We ran DFT (PBE) on the Ru-Pt-Ag compound Ru5Pt3Ag2 [Cmmm, orthorhombic] and found that its volume is 15.1 Å^3/atom.
We ran SevenNet-0 (machine-learned potential) on TiHf3C3N [R3m, rhombohedral] and found that its volume is 11.8 Å^3/atom.
We ran DFT (PBE) on YGa3N4 [Pm-3m] and found that its volume is 11.4 Å^3/atom.
We ran DFT (PBEsol) on ZrTeO4 [Cmmm, orthorhombic] and found that its volume is 13.5 Å^3/atom.
When BaTiO2Te [I4mm, tetragonal] is calculated with MACE-MPA-0 (machine-learned potential), the volume is 19.1 Å^3/atom.
When IrPdSi2 (iridium palladium silicide) [Pmc2_1, orthorhombic] is calculated with MACE-MPA-0 (machine-learned potential), the volume is 14.7 Å^3/atom.
We ran MACE-MPA-0+D3(BJ) (machine-learned potential) on Ge3Si3N8 [C2, monoclinic] and found that its volume is 10.5 Å^3/atom.
When ZnGeSe2 [P4mm, tetragonal] is calculated with rVV10, the volume is 25.0 Å^3/atom.
We ran MACE-MPA-0 (machine-learned potential) on Ba2ZrNbO6 (barium zirconium niobium oxide) [P4/mmm, tetragonal] and found that its volume is 14.9 Å^3/atom.
We ran DFT (PBE) on NaAlTe2 [I4/mcm] (+4.5% uniaxial strain along [100]) and found that its volume is 30.2 Å^3/atom.
We ran DFT (PBEsol) on Na2SnCSiO7 [P2_1/m, monoclinic] and found that its volume is 13.3 Å^3/atom.
We ran DFT (r2SCAN) on PbSi2CGe2 [Imm2] and found that its volume is 19.9 Å^3/atom.
When TaWSe4 (tantalum tungsten selenide) [P-3m1, trigonal] (uniaxially strained by -1.6% along [1-100]) is calculated with PBE+D3(BJ), the volume is 20.4 Å^3/atom.
We ran DFT (PBEsol) on Ag2CoAl [P4/mmm] (at 6 GPa) and found that its volume is 13.7 Å^3/atom.
We ran PET-MAD-S 1.6 (machine-learned potential) on SnSiGe2 [I-42d, tetragonal] (uniaxially strained by -1% along [001]) and found that its volume is 24.6 Å^3/atom.
We ran PET-MAD-S 1.6 (machine-learned potential) on CdZnSeTe [P3m1, trigonal] (uniaxially strained by -4.5% along [1-100]) and found that its volume is 28.2 Å^3/atom.